orthorhombic TiSi3C4 in Pmm2 / PBEsol / theoretical Eg 1.23 eV
hexagonal YSi2, uniaxial ε_[0001] = +1.6%, ε⊥ = 0 / MN12-SX / near-Fermi-level density of states (DOS, window half-width ≈ 0.2 eV) 0.582 states/eV per atom / mean carrier speed at the Fermi energy 7.064 10⁵ m/s
orthorhombic LaFeO3 in Imma / HISS (remark: doubtful) / theoretical Eg 2.74 eV
Zn2Ge2P2SbAs in P1, +2.4% biaxial strain in the (001) plane, other dimensions held / r2SCAN+D3(BJ)-ATM / theoretical minimum vertical band gap 0.595 eV
ZrIrAuZn in I-4m2 / r2SCAN+D3(BJ) / mean atomic volume 16.2 Å³ per atom
trigonal KCdTlCl6 in P312 / HSE06 (remark: without LO-TO splitting) / highest Γ-point phonon frequency 252 cm^-1
monoclinic ordered GeS0.2Se0.8 in C2/m / LDA / formation energy -0.24 eV/atom
rhombohedral RbCd4P2As in R-3m, +1.5% (0001) biaxial strain, out-of-plane dimension fixed / r²SCAN / E_strained − E_unstrained 4.412 meV/atom / mean in-plane stress (negative in compression) 1.745 GPa
trigonal YSc4InN6 in P3m1 / PBEsol (remark: doubtful) / total (electronic + ionic) dielectric constant 53.9
tetragonal BeHg4Se5 in I-4, +1% biaxial strain parallel to (001) / PBEsol / frequency of the lowest Γ-point optical mode (negative values denote imaginary frequencies) 26.15 cm^-1
rhombohedral Sc3In3GaN7 in R3m / r2SCAN+D3(BJ)-ATM / effective mass of electrons 0.39 m_e
tetragonal CsNa2SbS4 in I-42m / PET-OMat-S (machine-learned potential) / mean atomic volume 31.1 Å³ per atom
rhombohedral Li2CdSnBr6 in R3, +1.5% (10-10) biaxial strain, out-of-plane dimension fixed / PBEsol / theoretical minimum vertical band gap 2.557 eV
tetragonal ordered NaMgSb0.5As0.5 in P4mm, 1/1 SL / HSE06 / theoretical Eg 1.35 eV
orthorhombic BeZn4SeTe4 in Imm2, -0.75% biaxial strain parallel to (001) / PET-OMAD-S+D3(BJ) (machine-learned potential) / mean atomic volume 24.5 Å³ per atom
CdInAsS in R3m / HSE06 / cell parameter a 4.253 Å / unit-cell edge length c 20.75 Å / calculated density 5.123 g/cm3 / mean nearest-neighbor separation 2.571 Å / minimum distance from As to its nearest neighbors 2.602 Å / longest center-to-vertex distance in the As coordination polyhedron 2.631 Å
trigonal MoGaN2 in P3m1 / HSE06 / near-Fermi-level density of states (DOS, window half-width ≈ 0.2 eV) 0.455 states/eV per atom / mean carrier speed at the Fermi energy 3.789 10⁵ m/s
α-LiIO3, P = 2.5 GPa / r²SCAN / isotropic average of the lattice thermal conductivity tensor at room temperature 3.408 W m-1 K-1 / lattice thermal conductivity κ⊥ (normal to c) at room temperature 3.153 W m-1 K-1 / lattice thermal conductivity κL along c at room temperature 3.917 W m-1 K-1 / average lattice thermal conductivity of the isotopically pure crystal at room temperature 3.414 W m-1 K-1 [measured: LiIO3 (P63) at ambient pressure: thermal conductivity 0.65 W/(m K) (along c, 300 K); LiIO3 (α, P63) at ambient pressure: thermal conductivity 1.27 W/(m K) (single crystal, in the basal plane), thermal conductivity 0.65 W/(m K) (single crystal, along c)]
tetragonal Cu2NiCo in P4/mmm / EAM (force field) (remark: doubtful: the cell and its end members may not have kept one structure) / mixing enthalpy with respect to Pm-3m Ni3Co and Pm-3m Cu3Co 12.06 meV/atom
tetragonal SrAgZnGa2 in I-4m2 / PET-OMAD-S (machine-learned potential) / C44 29.50 GPa / Voigt-Reuss-Hill Poisson ratio ν_VRH 0.296 / isotropic aggregate VP 3.837 km s⁻¹ / speed of sound (shear waves, polycrystal) 2.065 km s⁻¹ / Debye temperature from elastic constants 250.9 K
trigonal Hf2TiS2Se4 in P3m1, -3% biaxial strain parallel to (0001) / rev-vdW-DF2 / near-Fermi-level density of states (DOS, window half-width ≈ 0.2 eV) 0.176 states/eV per atom
Hg2SeTe in R3m / PET-MAD-S 1.6 (machine-learned potential) / frequency of the lowest Γ-point optical mode (negative values denote imaginary frequencies) 13.62 cm^-1
orthorhombic ordered Mg3In0.5Al0.5 in Amm2 / PBEsol / frequency of the lowest Γ-point optical mode (negative values denote imaginary frequencies) 75.53 cm^-1 / electron-phonon interaction constant lambda 0.398 / electron mean free path at room temperature 13.29 nm
hexagonal NbNiGe in P-62m / optB86b-vdW / near-Fermi-level density of states (DOS, window half-width ≈ 0.2 eV) 0.835 states/eV per atom / energy difference ΔE with respect to the P4/nmm phase 16.92 meV/atom